First-principles data

Task: estimate the DFT-r2SCAN result for the (010) surface of Ba3Sr3Mg2 [Immm] (8.9 Å film).
Answer: N(E) within ~0.2 eV of EF 1.275 states/eV per atom

Q: What does evGW@r²SCAN give for davemaoite (calcium metasilicate) [Pm3̄m, #221]?
A: The calculated largest Eg near the Fermi energy is 7.289 eV and the calculated HOMO-LUMO energy gap ΔEHL is 7.289 eV.

Task: estimate the MS-B86bl result for UAgCu4 [F-43m] (remark: not the ground state).
Answer: N(E) within ~0.4 eV of EF 1.261 states/eV per atom, spin polarization P close to the Fermi level 69.06 % and largest local magnetic moment (spin contribution) 1.606 Bohr magnetons

Task: estimate the PBEsol+DMFT result for MnSnS₃ [P2₁/m, #11].
Answer: largest persistent d-electron local moment in the paramagnet 4.324 Bohr magnetons and maximum instantaneous local moment of a d shell 4.389 Bohr magnetons

Task: estimate the DFT-HSE06 result for Cd₂Al₇GeAs₈S₂ [R3m, #160] (middle pair).
Answer: calculated HOMO-LUMO energy gap ΔEHL 0.000 eV

Q: What does rMS-RPBEl give for Mo₄Cr₃ [I4/mmm, #139]?
A: The N(E) within ~0.4 eV of EF is 0.744 states/eV per atom.

Task: estimate the DFT-PBEsol result for La2Fe2P2N [C2/m] (remark: without LO-TO splitting).
Answer: highest phonon wavenumber at q = 0 (without LO–TO splitting) 745 cm-1

Q: What does rVV10 give for MoCo₃Al₂(110) surface [P4/mmm, #123] (9.7 Å film)?
A: The WF is 4.9 eV.